First-principles data

GGA-PBEsol predicts that stannite Cu2HgGeS4 (biaxially strained by -1% in the (100) plane) has a total energy per atom referenced to zero strain of 1.039 meV atom⁻¹ and a mean in-plane stress (negative in compression) of -0.792 GPa.

AM05 gives stannite Cu2CdSnSe4 (I-42m, no. 121) (+4.5% shear, axes [100] and [001]) a total energy per atom referenced to zero strain of 4.468 meV atom⁻¹ and a shearing stress (τ) of 1.285 GPa.